The Au(Zn) defect in Zn₄SeS₃ (No. 215) (ordered phase of the alloy) was studied in HSE, where its nearest-neighbour distance dNN of Au (neighbour: S), charge +1 equals 2.37 Å, its displacement of Au from the lattice site in charge state +1 equals 0.28 Å, its nearest-neighbour distance dNN of Au (neighbour: S), charge 0 equals 2.35 Å, its displacement of Au from the lattice site in charge state 0 equals 0.42 Å, its nearest-neighbour distance dNN of Au (neighbour: S), charge -1 equals 2.42 Å and its displacement of Au from the lattice site in charge state -1 equals 0.32 Å.